Computed values

| formula | space group | system | method | remark | result |
|---|---|---|---|---|---|
| zinc-blende gallium(III) phosphide | - | Mg$_{Ga}$–V$_{P}$, charge -3, spin 1/2, about Cs symmetry, nucleus: P with 3 Ga at 2.33 to 2.34 Å and 1 Mg at 2.59 Å, 4.28 Å from the atom with the most spin, mean of 2 alike | DD-PBE0 on HSE06 geometries | the isotropic part lacks core polarization | isotropic ³¹P hyperfine coupling a 28.8 MHz; axial ³¹P hyperfine coupling b (A∥ = a + 2b) 3.20 MHz |
| beta-Ga2O3 | C2/m | V on Ga's site, octahedral Ga site, charge +2, no free-carrier scattering, 1e20 defects/cm³, 300 K, relaxation-time approximation | r2SCAN + T-matrix and Boltzmann transport | this method missed its lab check on dopants that give free carriers; the defect's scattering is probably a little low; the change in the bonds probably reaches beyond the atoms calculated | phonon frequency (below which 50% of the heat is carried) 2.0 THz; phonon mean free path (below which 50% of the heat is carried) 79 nm |
| wurtzite AlN | P63mc | Hf on Al's site next to S on N's site, charge +1, spin 1/2, about Cs symmetry, nucleus: Al with 4 N at 1.86 to 1.90 Å, 3.23 Å from the atom with the most spin, mean of 2 alike | DD-PBE0 on HSE06 geometries | the isotropic part lacks core polarization | isotropic ²⁷Al hyperfine coupling a 4.68 MHz; axial ²⁷Al hyperfine coupling b (A∥ = a + 2b) 0.84 MHz |
| F-modified TiN(100) (N → 3 F, 1.4 per nm²), initially bare | - | recoil ejection of Ti from the surface, kick along the outward normal to the Ti atom, which has 4 Ti-N and 1 Ti-F bonds to the surface and lies 2.04 Å below the highest atom, 0.71 nm² cell at 0 K, one trajectory after a recoil of 9.235 eV | r2SCAN molecular dynamics | - | magnetic moment within the Ti's atomic spheres (at 8.86 fs) 0.00 μB; magnetic moment within the Ti's atomic spheres (at 18.52 fs) 1.29 μB; magnetic moment within the Ti's atomic spheres (at 27.3 fs) 1.63 μB; magnetic moment within the Ti's atomic spheres (at 39.45 fs) 1.97 μB; magnetic moment within the Ti's atomic spheres (at 54.19 fs) 2.18 μB; magnetic moment within the Ti's atomic spheres (at 68.17 fs) 2.31 μB |